First-principles data

Task: estimate the HSE06 result for interstitial N in a stack of amorphous HfO2 between Ti3AlC(001) electrodes (in the electrode's outer plane at interface 1, 7.2×10¹³ per cm²) (remark: one site in one model; run without spin; only its sign was checked against measurements).
Answer: shift in electron barrier height (positive if the EWF increases) 0.03 eV